First-principles data

formula; space group; case; theory; result
Sc5Ta5Os6Pt2; P4mm, no. 99; -; r2SCAN; "density 14.75 g/cm³; energy above competing phases 16 meV/atom; cohesive energy 7.37 eV/atom; states at Fermi level 0.29 per eV per atom"
TaMoS; P4/nmm; -; r²SCAN+rVV10; theoretical band gap 0.00 eV
Na3BiO3; I-43m, no. 217; -; r2SCAN; volume 15.8 Å³/atom
Ag2WTcO6; P2_1/c, no. 14; -; r²SCAN+U; "density 8.48 g/cm³; energy above competing phases 111 meV/atom"
Pd2GaSb; Pmn2_1, no. 31; -; r2SCAN; theoretical band gap 0.00 eV
FeSc(BO3)2; R-3; -; PBE; formation energy -2.38 eV/atom
TiMnCoSi; F-43m, no. 216; -; r2SCAN; formation energy -0.54 eV/atom
CsKCoO3; P21/m; -; HSE06; formation energy -1.30 eV/atom
CeB4C2; I4/mmm; -; r2SCAN; bulk modulus 225 GPa
IrInSn; P4/nmm, no. 129; no spin; r2SCAN; bulk modulus 125 GPa
Fe4O5; C2/m; -; r²SCAN+U; "density 4.94 g/cm³; energy above competing phases 54 meV/atom"
YPd2O4; I4_1/a, no. 88; -; PBE; formation energy -1.60 eV/atom
AgLuAu2F6; P-1, no. 2; -; r2SCAN; volume 19.6 Å³/atom
Nd(OH)3·2H2O; Pnma, no. 62; -; r²SCAN+rVV10; formation energy -1.58 eV/atom
KNaO; C2/c; -; HSE06; volume 19.0 Å³/atom
Cr2SiO4; Fddd; double counting: following, kelvin: 600; PBEsol+DMFT at 600 K; magnetic ions' share of the states at the poorer edge of that gap 79 %